Computed values

Q: What does DFT-PBEsol give for Mg3RhCu2In3 [P-62m] (remark: without LO-TO splitting)?
A: The ω_max(Γ) is 281 cm^-1.

Task: estimate the hybrid DFT (HSE06) result for neutral interstitial magnesium (Mg_i) in BaMg6Zn4 [P-6m2] (33-atom cell).
Answer: electronic density of states near the Fermi level (within about 0.4 eV) 0.319 states/eV per atom

Task: estimate the PET-MAD-S 1.6 (machine-learned potential) result for SnSi8C [Cm].
Answer: elastic-constant Debye temperature TD 535.2 K

Task: estimate the MACE-MPA-0 (machine-learned potential) result for CaGe4O9 [C2].
Answer: formation energy -2.0 eV per atom

Task: estimate the DFT (LDA) result for ordered Na0.5Li0.5BeP(11-20) [P-3m1] (5.5 Å film).
Answer: VBM depth below vacuum 4.8 eV

Q: What does hybrid DFT (HSE06) give for SnTiO3 [P21/m]?
A: The shortest interatomic distance d_min is 1.760 Å.

Q: What does SevenNet-0 (machine-learned potential) give for neutral interstitial iodine (I_i) in InPb2I5 [Fmmm] (32-atom cell, from the pure elements)?
A: The defect formation energy is 0.5 eV.

Q: What does GAM give for a film, in (10-10) orientation, of Sc2Co3Al (about 9 Å thick (on the ordered crystal's own axes)) (remark: doubtful)?
A: The work function φ is 3.3 eV.

Q: What does DFT (r2SCAN) give for a niobium-on-vanadium substitution (Nb_V) in TiVMo6 [P4/mmm] (1 in 4)?
A: The electronic density of states near the Fermi level (within about 0.4 eV) is 0.625 states/eV per atom.

Q: What does DFT (r2SCAN) give for the (110) face of Cs2RuCl6 (cesium hexachlororuthenate) [Fm-3m] (10.7 Å film)?
A: The net magnetic moment μ is 0.2 μB/atom.

Q: What does BEEF-vdW give for Ba2Cu2Cd2S5(100) [C2/m] (13.2 Å film)?
A: The VBM depth below vacuum is 4.0 eV.

Task: estimate the hybrid DFT (HSE06) result for La2AsTe [Pmmn].
Answer: elastic-constant Debye temperature TD 248.4 K

Task: estimate the DFT (r2SCAN) result for a neutral Al vacancy (next to 8 Ru) in Ru7CoAl8 [Cmmm] (32-atom cell, from the pure elements).
Answer: defect formation energy 4.7 eV

Task: estimate the SevenNet-l3i5 (machine-learned potential) result for Ca3Zn5Ru2O12 [R32].
Answer: highest Γ-point phonon frequency of the simulation cell 663.8 cm^-1

Q: What does GW (G0W0@HSE06) give for K2MnF6 [Fm-3m]?
A: The calculated largest spacing between adjacent energy levels near the Fermi level is 8.380 eV and the calculated energy gap between occupied and unoccupied states is 8.380 eV.

Q: What does HSE12s give for the (100) surface of Ta2NbW5 [I4/mmm] (9.0 Å film)?
A: The work function φ is 4.8 eV.

Task: estimate the DFT-PBEsol result for Sc2BiO(001) [P4/nmm] (8.3 Å film).
Answer: electronic density of states near the Fermi level (within about 0.2 eV) 0.755 states/eV per atom

Task: estimate the DFT-PBEsol result for a rhenium-on-tantalum substitution (Re_Ta) in TaCo2 [Fd-3m] (1 in 8).
Answer: electronic density of states near the Fermi level (within about 0.4 eV) 1.429 states/eV per atom, spin polarisation in the vicinity of the Fermi level -10.96 % and largest single-site spin moment (m_max) 0.323 Bohr magnetons

Q: What does r²SCAN+rVV10 give for the (010) surface of BaIrP [Cmce] (7.7 Å film)?
A: The electronic density of states near the Fermi level (within about 0.2 eV) is 0.499 states/eV per atom.

Q: What does v2-sregTM give for PuO2 (plutonium(IV) oxide) [Fm-3m] (remark: doubtful)?
A: The electronic density of states near the Fermi level (within about 0.4 eV) is 0.795 states/eV per atom and the spin polarisation in the vicinity of the Fermi level is 100 %.

Q: What does hybrid DFT (HSE06) give for Na2TiO3(001) [C2/c] (7.5 Å film)?
A: The calculated Eg is 4.8 eV.

Q: What does vdW-DF2 give for Ti3VMo4Pd4 [I4mm] (remark: doubtful: it includes the strain energy of another functional's geometry)?
A: The formation energy is -0.3 eV per atom.

Q: What does DFT-PBEsol give for the (010) face of Sc2Te3 (scandium(III) telluride) [P21/m] (6.1 Å film)?
A: The surface energy per unit area is 0.7 J m-2.

Task: estimate the mBEEF result for PbSnSe2(100) [P4/nmm] (8.5 Å film).
Answer: electron affinity (EA) 3.7 eV